Computed values

Formula	Space group	Case	Functional	Remark	Result
WS3	P4/nmm	-	optB88-vdW	doubtful: it includes the strain energy of another functional's geometry	energy relative to the P6/mmm structure -22.93 meV/atom
indium	Pm-3m	pressurized to 1 GPa	DFT-r2SCAN	-	density of states within about 0.4 eV of the Fermi level 0.500 states/eV per atom